At the rev-vdW-DF2 level, Ir(111) with adsorbed cyclo-CH(O)CHCH2CH2CHCH (remark: this method missed its lab check) shows an E_form (ref. H2O(g), CH4(g), H2(g)) of 5.02 eV. At the HISS level, O at an interstitial site in low-density amorphous InGaZnO4, ρ = 5.53 g cm⁻³ (at a site where it rests at charge 0 as a peroxide ion, with O bonded to Zn at 2.00 Å, In at 2.12 Å, Zn at 2.35 Å, In at 2.64 Å, and O bonded to In at 2.09 Å, Fermi level at the conduction band minimum, against ½O2) (remark: a learned potential made the glass; not checked against measurements, and a related check on crystals missed; one site in one model) shows a ΔEf (charge 0) of 1.09 eV and a ΔEf (charge -2) of -2.97 eV. According to optB88-vdW//rev-vdW-DF2, surface-bound CH3NH on silicon-terminated Mo3Si(110) (remark: the same calculation in rev-vdW-DF2 missed its lab check) has an E_form (ref. CH4(g), NH3(g), H2(g)) of -0.06 eV. According to RPBE//rev-vdW-DF2, CH3CC adsorbed on Ru(10-11) (remark: the same calculation in rev-vdW-DF2 missed its lab check) has an E_f (vs. CH4(g), H2(g)) of 2.80 eV. At the DD-PBE0 level, the nitrogen-on-oxygen substitutional defect in amorphous indium-gallium-zinc oxide (In:Ga:Zn molar ratio of 2:2:1) (O site originally coordinated by three In at 2.04, 2.06 and 2.07 Å, Fermi level at the CBM, relative to ½N2 and ½O2) (remark: a learned potential made the glass; not checked against measurements, and a related check on crystals missed; one site in one model) shows a ΔEf (charge +1) of 6.32 eV and a ΔEf (charge -1) of 3.37 eV. At the r²SCAN+rVV10//rev-vdW-DF2 level, ScCl2 on the Al/Sc-terminated (111) surface of Al3Sc (remark: the same calculation in rev-vdW-DF2 missed its lab check) shows an E_f [reference phases: Sc(s), HCl(g), H2(g)] of -5.19 eV. At the rev-vdW-DF2 level, NH2 on Cl-precovered Rh(111) (6.0 Cl/nm²) (lateral cell area: 1.01 nm²) (remark: this method missed its lab check on clean surfaces) shows an E_f (vs. NH3(g), H2(g)) of -0.23 eV and an E_ads − E_ads(clean surface), positive if weaker of 0.25 eV. According to rev-vdW-DF2, SiI adsorbed on Si/Ti-terminated C54-TiSi2(131) (axes a < b < c) (remark: this method missed its lab check; the surface itself rearranges; some starts fell apart, so it may be short-lived) has an E_form (ref. SiH4(g), HI(g), H2(g)) of -1.72 eV.